{"formula": "Ni₅Mn(101̄0)", "sg": "P6̄2m, No. 189", "case": "14.8 Å film", "xc": "r2SCAN meta-GGA", "work function [eV]": 4.20}
{"formula": "Ag2Sn", "sg": "I4/mmm", "case": "(100) surface, 9.1 Å film", "xc": "vdW-DF-cx", "work function [eV]": 4.23}
{"formula": "AlGaTi(001)", "sg": "I4₁/amd, No. 141", "case": "18.0 Å film", "xc": "r2SCAN meta-GGA", "work function [eV]": 4.25}
{"formula": "SnLaO(100)", "sg": "P4/nmm, No. 129", "case": "10.1 Å film", "xc": "HSEsol", "remark": "doubtful", "work function [eV]": 2.85}
{"formula": "Hf2CuSi4", "sg": "Cmcm", "case": "(001) surface, 3.6 Å film", "xc": "DFT-LDA", "work function [eV]": 4.53}
{"formula": "AuZr₂Ge₂(100)", "sg": "P4/mbm, No. 127", "case": "13.6 Å film", "xc": "HISS", "work function [eV]": 3.59}
{"formula": "MgSc4Ag", "case": "(101) film, about 13 Å thick", "xc": "PBEsol+SOC", "work function [eV]": 3.20}
{"formula": "Ni₅AsTe₂", "sg": "I4/mmm, No. 139", "case": "free-standing 2D crystal, 3 layers", "xc": "HSE06+D3(BJ)", "work function [eV]": 4.49}
{"formula": "MoNbSe₄", "sg": "C2/m, No. 12", "case": "free-standing 2D crystal, 1 layer", "xc": "HSE06+D3(BJ)", "work function [eV]": 5.69}
{"formula": "Bi₃S₄", "sg": "R3̄m, No. 166", "case": "free-standing 2D crystal, 1 layer", "xc": "r²SCAN+D3(BJ)", "remark": "doubtful", "work function [eV]": 4.80}
{"formula": "NiSe₂", "sg": "P3̄m1, No. 164", "case": "free-standing 2D crystal, 5 layers", "xc": "HSE06+D3(BJ)", "remark": "doubtful: this k-mesh is coarse for a metal", "work function [eV]": 5.11}
{"formula": "Ga₂Ni₅Si(100)", "sg": "I4/mmm, No. 139", "case": "5.4 Å film", "xc": "DFT (PBEsol)", "work function [eV]": 4.82}
{"formula": "V₂Ta₃C₅", "case": "(100)-oriented film, about 9 Å thick ({211} on the underlying cubic axes), with Nb for the outermost Ta", "xc": "v2-sregTM", "work function [eV]": 4.06}
{"formula": "CaRuIrSi2", "sg": "I-4m2", "case": "(100) surface, 6.2 Å film", "xc": "v2-sregTM", "work function [eV]": 4.32}
{"formula": "GaCoZr₂(110)", "sg": "P2₁/m, No. 11", "case": "9.1 Å film", "xc": "HSE06 hybrid DFT", "work function [eV]": 4.57}
{"formula": "Mo₂NbSe₄Te₂", "case": "bismuth-for-molybdenum substitution (Bi_Mo) (next to 6 Se) in a sheet, 1 in 6", "xc": "DFT (PBEsol)", "work function [eV]": 5.05}
{"formula": "Ta3In", "sg": "P4/mmm", "case": "(110) surface, 9.6 Å film", "xc": "DFT-LDA", "work function [eV]": 5.00}
{"formula": "In₃Ir₂TiZr₂(010)", "sg": "Amm2, No. 38", "case": "19.3 Å film", "xc": "MS-B86bl", "work function [eV]": 3.69}
{"formula": "RhIr₂(001)", "sg": "Immm, No. 71", "case": "8.1 Å film", "xc": "HISS", "work function [eV]": 4.61}
{"formula": "Al₂Zn₂Sr", "case": "(100)-oriented film, about 8 Å thick (on the ordered crystal's own axes), with Si for the outermost Al", "xc": "OFR2", "work function [eV]": 3.58}
{"formula": "Al₃CuNi₂Y₃(101̄0)", "sg": "P6̄2m, No. 189", "case": "18.1 Å film", "xc": "DFT (PBEsol)", "work function [eV]": 3.11}
{"formula": "GaAu₂BaGe(100)", "sg": "P4/nmm, No. 129", "case": "9.2 Å film", "xc": "r2SCAN meta-GGA", "work function [eV]": 3.65}
{"formula": "Pt₂Fe(001)", "sg": "I4/mmm, No. 139", "case": "22.6 Å film", "xc": "r2SCAN meta-GGA", "work function [eV]": 5.10}
{"formula": "ZnPd₂Fe", "case": "(110)-oriented film, about 8 Å thick, with Ga for the outermost Zn", "xc": "DFT (PBEsol)", "work function [eV]": 4.67}
{"formula": "Fe₆V₇(101̄1)", "sg": "R3̄m, No. 166", "case": "4.0 Å film", "xc": "DFT (PBEsol)", "remark": "doubtful", "work function [eV]": 4.33}
{"formula": "TiCo3Al2", "sg": "P4/mmm", "case": "(110) surface, 4.1 Å film", "xc": "r2SCAN meta-GGA", "remark": "doubtful", "work function [eV]": 4.50}
{"formula": "SnWNbS₆", "case": "phosphorus-for-sulfur substitution (P_S) (next to 2 Nb and 1 W) in a sheet, 1 in 30", "xc": "HSE06 hybrid DFT", "work function [eV]": 5.91}
{"formula": "Ni₂SmB₂C(100)", "sg": "I4/mmm, No. 139", "case": "7.2 Å film", "xc": "HSE06 hybrid DFT", "work function [eV]": 3.68}
{"formula": "Sn₂Ti₂SSe₇", "sg": "Cm, No. 8", "case": "free-standing 2D crystal, 1 layer", "xc": "r²SCAN+D3(BJ)", "work function [eV]": 5.98}
{"formula": "CoHfGe(001)", "sg": "Pnma, No. 62", "case": "3.6 Å film", "xc": "HSE06 hybrid DFT", "remark": "doubtful", "work function [eV]": 3.70}
{"formula": "InLa₃Ge(110)", "sg": "Fmmm, No. 69", "case": "11.6 Å film", "xc": "HISS", "work function [eV]": 3.03}
{"formula": "Pd₂RuHf₃(110)", "sg": "P4/mmm, No. 123", "case": "9.0 Å film", "xc": "r²SCAN+SOC", "work function [eV]": 4.05}